DFT results

According to r²SCAN, copper interstitial migration in fluorite calcium difluoride (path: the lowest for long-range travel, charge +1) (remark: not checked against measurements) has a migration energy of 1.44 eV, a pressure derivative of the migration barrier, dE_m/dP of 14.0 Å³, a strain derivative of the migration barrier for biaxial strain in the (001) plane (tensile positive), minimum over orientations of -122 meV/%, a highest slope of migration energy vs. tensile biaxial strain in the (001) plane among hop orientations of -92 meV/%, a lower limit over orientations of the slope of hopping barrier versus tensile strain, uniaxial loading along [110] of -111 meV/% and a maximum strain derivative of the migration barrier over orientations, uniaxial stress along [110] (tensile strain positive) of 62 meV/%.
At the r²SCAN level, magnesium diffusing by the vacancy mechanism in ruthenium monoaluminide (Pm-3m, No. 221) (substituting for Ru, as a complex with a vacant Ru site) (remark: not checked against measurements; an upper bound; activation energies built on it missed their lab check) shows a barrier to long-range 3D migration of 2.30 eV and a highest saddle-point energy for solute jumps, relative to the most stable solute–vacancy pair of 1.63 eV.
At the rev-vdW-DF2 level, diffusion of the Cu self-interstitial in bulk θ-CuAl2 (remark: the same calculation in r2SCAN missed its lab check) shows an Em of 0.59 eV.
At the optB86b-vdW on r2SCAN geometries level, silver interstitial migration in tantalum(IV) carbide (Fm-3m, No. 225) (remark: not checked against measurements) shows a barrier to long-range 3D migration of 2.83 eV, a highest saddle-point energy along the Ag diffusion path relative to bulk Ag of 13.24 eV, a relative energy of the true interstitial configuration, referenced to the most stable configuration with the atom on a host site of 0.99 eV and a direct interstitial hopping barrier (no intermediate substitutional configuration) of 1.84 eV.